compound  symmetry  functional  Debye temperature from elastic wave velocities [K]
Pb2Zn2STe3  Pm  DFT (LDA)  184.8
HfPdSi  P-62m  PET-OMAD-S (machine-learned potential)  349.6
Zr2Si3C5  Imm2  DFT (r2SCAN)  628.2
Pd3CuAg2O6  P2/m  hybrid DFT (HSE06)  287.2